Simulation summary

- Ca3ZnN (space group #221), As-on-N substitution, 1 in every 8 substituted: r2SCAN near-Fermi-level density of states (DOS, window half-width ≈ 0.4 eV) 0.597 states/eV per atom
- NbMo3W2CN5 (space group #6): PBEsol near-Fermi-level density of states (DOS, window half-width ≈ 0.4 eV) 0.414 states/eV per atom, energy relative to the composition-weighted average of NbW5CN5 and NbMo5CN5 in their Pm forms -12.06 meV per atom
- eta-AuSn4 (space group #68): LDA (VWN) near-Fermi-level density of states (DOS, window half-width ≈ 0.4 eV) 0.430 states/eV per atom
- Mo2GaC MAX phase (space group P63/mmc), Br substituting for C, 1 in 8: rev-vdW-DF2 near-Fermi-level density of states (DOS, window half-width ≈ 0.4 eV) 0.568 states/eV per atom
- Ca2La3Sn3 (space group P63/mcm): r2SCAN+rVV10 near-Fermi-level density of states (DOS, window half-width ≈ 0.4 eV) 0.466 states/eV per atom
- MnFeCo2Ni4 (space group #99), Ag-on-Ni substitution (next to 4 Co, 4 Fe and 4 Ni), 1 in every 16 substituted: PBEsol near-Fermi-level density of states (DOS, window half-width ≈ 0.4 eV) 1.106 states/eV per atom, spin polarisation of the electronic states near the Fermi level -5.65 %, total spin moment ms of the cell 42.19 μ_B, largest local magnetic moment (spin contribution) 2.879 μ_B
- LaYSc2Zn2In2 (space group #115): PBEsol+SOC near-Fermi-level density of states (DOS, window half-width ≈ 0.4 eV) 0.821 states/eV per atom
- Rh2NiAl3 (space group #123): HSE12s near-Fermi-level density of states (DOS, window half-width ≈ 0.4 eV) 0.260 states/eV per atom
- Ti4InSnC2 (space group P-6m2), neutral Sn vacancy, 32-atom cell: HISS near-Fermi-level density of states (DOS, window half-width ≈ 0.4 eV) 0.354 states/eV per atom
- Sc3NiCu2 (space group #65), neutral Sc-on-Ni antisite defect, supercell of 24 atoms: PBEsol near-Fermi-level density of states (DOS, window half-width ≈ 0.4 eV) 0.861 states/eV per atom
- Ca2Zn7Ga (space group P-4m2), Au substituting for Zn (site 2 of 5), 7.14% Au: HSE06 near-Fermi-level density of states (DOS, window half-width ≈ 0.4 eV) 0.362 states/eV per atom
- Y6Rh5Ga (space group #12): vdW-DF near-Fermi-level density of states (DOS, window half-width ≈ 0.4 eV) 0.559 states/eV per atom
- Ni3Au2CuSn6 (space group #162), neutral Au self-interstitial, supercell of 36 atoms: HSE06 near-Fermi-level density of states (DOS, window half-width ≈ 0.4 eV) 0.321 states/eV per atom
- Ti8CoNi3 (space group #12): PBEsol (remark: doubtful: it relaxed to a cell whose proportions differ from the given one's by over 8%) near-Fermi-level density of states (DOS, window half-width ≈ 0.4 eV) 0.902 states/eV per atom, largest normal-mode wavenumber at the simulation cell's Brillouin-zone center 328.7 cm⁻¹, energy relative to the composition-weighted average of Ti2Co and Ti2Ni in their I4/mmm forms 0.450 meV per atom
- NbWCrMn (space group #216), neutral W vacancy, supercell of 32 atoms: SOGGA near-Fermi-level density of states (DOS, window half-width ≈ 0.4 eV) 0.772 states/eV per atom, total spin moment ms of the cell 0.006 μ_B, largest local magnetic moment (spin contribution) 0.001 μ_B
- TiCu2(010) surface (space group #63), 11.3 Å thick: SCAN+rVV10 near-Fermi-level density of states (DOS, window half-width ≈ 0.4 eV) 0.592 states/eV per atom
- YbAl2 (space group Fd-3m), Cd substituting for Al, 1 in 16: BEEF-vdW near-Fermi-level density of states (DOS, window half-width ≈ 0.4 eV) 0.469 states/eV per atom
- Sc5TiIn6 (space group #71): vdW-DF near-Fermi-level density of states (DOS, window half-width ≈ 0.4 eV) 0.805 states/eV per atom, spin polarisation of the electronic states near the Fermi level 1.95 %, largest local magnetic moment (spin contribution) 1.290 μ_B
- FeBi2O6 (space group P42/mnm), Si substituting for Bi, 1 in 8: GAM near-Fermi-level density of states (DOS, window half-width ≈ 0.4 eV) 0.176 states/eV per atom, spin polarisation of the electronic states near the Fermi level -17.99 %, total spin moment ms of the cell 16.27 μ_B, largest local magnetic moment (spin contribution) 3.924 μ_B
- Ti4As3 (space group #220), Mn-on-Ti substitution, 1 in every 16 substituted: SOGGA11 near-Fermi-level density of states (DOS, window half-width ≈ 0.4 eV) 0.872 states/eV per atom, spin polarisation of the electronic states near the Fermi level -1.91 %, total spin moment ms of the cell 3.478 μ_B, largest local magnetic moment (spin contribution) 3.169 μ_B
- TaWSSe3 (space group #8), Sb-on-Se substitution (site 1 of 6), 1 in every 12 substituted: rev-vdW-DF2 near-Fermi-level density of states (DOS, window half-width ≈ 0.4 eV) 0.329 states/eV per atom
- LaAu2Ge2 (space group #139), Ag-on-Au substitution, 1 in every 10 substituted: r2SCAN near-Fermi-level density of states (DOS, window half-width ≈ 0.4 eV) 0.274 states/eV per atom
- LaCu6Si2 (space group #123), Sb-on-Si substitution, 12.5% Sb-doped: r2SCAN+SOC near-Fermi-level density of states (DOS, window half-width ≈ 0.4 eV) 0.353 states/eV per atom
- YCu2Sb2S2O4 (space group #139), neutral Cu vacancy, supercell of 44 atoms: HISS near-Fermi-level density of states (DOS, window half-width ≈ 0.4 eV) 0.192 states/eV per atom